YCuSe₂ (yttrium copper selenide) (No. 156), (112̄0) surface, 6.1 Å thick film
functional: r²SCAN
ionization energy: 4.69 eV

PdNi₃B₂ (palladium nickel boride) (No. 42), (1 1 0) surface, 7.5 Å thick film
functional: vdW-DF
work function: 4.79 eV

CNVZr(112̄0) slab (No. 166), 4.6 Å thick film
functional: LDA
work function: 3.92 eV

intermetallic Cu₇Zn₂, (101̄0)-cut slab, around 12 angstroms thick, outermost copper swapped out for gold
functional: HISS
density of states within about 0.2 eV of the Fermi level: 0.215 states/eV per atom

BaAlSnH (barium aluminum tin hydride) (No. 156), neutral point defect V_H, 36-atom cell, μi = μi(pure element)
functional: PBEsol
remark: doubtful
formation energy: 0.77 eV

Na₂PdS₂ (sodium palladium sulfide) (No. 36), point defect Cd_Na (7-fold site), 1 of 12 replaced
functional: r²SCAN
substitution energy: 1.73 eV

FeRh5Pt4 (P4/mmm)
functional: PET-OMat-S (machine-learned potential)
remark: not the ground state
formation energy: -0.03 eV/atom

CaY3Ni8 (Cm), Cu substituting for Ni (site 3 of 4), 1 in 24
functional: r²SCAN
lattice constant a: 8.717 Å
lattice constant b: 5.045 Å
lattice constant c: 8.741 Å
mean distance from the doped site to its 6 nearest neighbours: 2.527 Å
change in volume per atom: 0.409 %

Hf3TaNb3C7 (Cm), neutral Nb vacancy (site 3 of 3), 42-atom cell, from the pure elements
functional: N12
remark: doubtful: it includes the strain energy of another functional's geometry
formation energy: 8.19 eV

intermetallic CaMg₁₄Hf (No. 187)
functional: HSE06
density of states within about 0.4 eV of the Fermi level: 0.461 states/eV per atom

intermetallic Co₇Cu (No. 166)
functional: PBEsol
elastic constant C13: 123.0 GPa
elastic constant C33: 425.4 GPa
elastic constant C44: 92.21 GPa
largest spin moment on one atom: 1.675 μB
Poisson's ratio (Hill average): 0.298

La₃AuAl₃Si₂ (lanthanum gold aluminum silicide) (No. 189), (101̄0) surface, 6.2 Å thick film
functional: r²SCAN+SOC
computed band gap: 0.00 eV

SrAuAs (P-6m2)
functional: rMS-RPBEl
density of states within about 0.4 eV of the Fermi level: 0.213 states/eV per atom

BaFe₂O₉PbSr₂ (No. 164)
functional: HSE06
largest spin moment on one atom: 3.723 μB

intermetallic Ca₃Pd₄Sn₂ (No. 12), point defect Si_Sn, 1 of 8 replaced
functional: r²SCAN
lattice constant a: 10.39 Å
lattice constant b: 4.488 Å
lattice constant c: 8.744 Å
mean distance from the doped site to its 5 nearest neighbours: 2.497 Å
change in volume per atom: -1.171 %

intermetallic Co₂Ni₃PtCu₈ (No. 5)
functional: MACE-MPA-0 (machine-learned potential)
bulk modulus: 156 GPa

KNa4I5 (Immm), Sr substituting for K, 1 in 5
functional: r²SCAN
remark: doubtful
substitution energy: 1.37 eV

Rb2NaRuF6 (Fm-3m), neutral F interstitial, 30-atom cell
functional: HSE06
density of states within about 0.4 eV of the Fermi level: 0.000 states/eV per atom
net spin moment of the cell: 2 μB
largest spin moment on one atom: 0.729 μB

HfMoN (hafnium molybdenum nitride) (No. 156), neutral point defect V_Mo, 27-atom cell, μi = μi(pure element)
functional: HSE06
remark: doubtful: it includes the strain energy of another functional's geometry
formation energy: 2.07 eV

TaB (tantalum boride) (No. 11)
functional: AM05
density of states within about 0.4 eV of the Fermi level: 0.217 states/eV per atom

Y₂Ni₄ZnGe₃ (yttrium nickel zinc germanide) (No. 21), point defect Cu_Ni (site 2 of 3), 1 of 12 replaced
functional: r²SCAN
lattice constant a: 5.709 Å
lattice constant b: 5.707 Å
lattice constant c: 9.684 Å
mean distance from the doped site to its 4 nearest neighbours: 2.425 Å
change in volume per atom: 0.436 %

intermetallic LaInAl (No. 187)
functional: AM05
remark: doubtful: it includes the strain energy of another functional's geometry
formation energy: -0.47 eV/atom

Ge₅SSe₃Te (No. 160), point defect Sn_Ge (next to 3 S), 1 of 20 replaced
functional: optB86b-vdW
remark: doubtful: it includes the strain energy of another functional's geometry
substitution energy: -0.41 eV

intermetallic YHfCu₄(1 0 1) slab (No. 123), 9.3 Å thick film
functional: r²SCAN
mean distance to the nearest neighbour: 2.588 Å
distance between the film's outermost nuclei: 7.629 Å
shortest distance between two atoms: 2.459 Å

Sn2GeSi5 (P3m1), neutral Si-on-Ge antisite (site 2 of 2), 64-atom cell
functional: HSE06
computed gap between filled and empty levels: 0.175 eV

Ti₅O₂ (titanium oxide), (001)-cut slab, around 8 angstroms thick, outermost titanium swapped out for vanadium
functional: HISS
work function: 3.08 eV

MnBiO4 (Cmmm)
functional: r²SCAN
density of states within about 0.2 eV of the Fermi level: 0.190 states/eV per atom
spin polarisation near the Fermi level: 25.79 %
largest spin moment on one atom: 3.096 μB

intermetallic Ta₂W₄Mo (No. 8)
functional: r²SCAN+SOC
density of states within about 0.4 eV of the Fermi level: 0.409 states/eV per atom

Cl₂CuO₂Sr₂ (No. 139), neutral point defect V_O, 35-atom cell, μi = μi(pure element)
functional: HSE06
remark: doubtful: it includes the strain energy of another functional's geometry
formation energy: 1.98 eV

NpAs₂ (neptunium arsenide) (No. 129), (1 0 0) surface, 5.9 Å thick film
functional: PBEsol+SOC
density of states within about 0.2 eV of the Fermi level: 1.819 states/eV per atom
largest spin moment on one atom: 3.006 μB
largest orbital moment on one atom, in size: 3.338 μB

ClSbSe (No. 12), two-dimensional (2D) nanosheet, 1 monolayer
functional: r²SCAN+D3(BJ)
computed band gap: 1.50 eV

Ga₆P₅Sb (No. 8)
functional: r²SCAN
volume: 21.6 Å³/atom